DFT results

| formula | symmetry | method | remark | E_form [eV per atom] |
|---|---|---|---|---|
| NbAlN2 | R-3m, rhombohedral | GGA-PBE | doubtful: it includes the strain energy of another functional's geometry | -1.10 |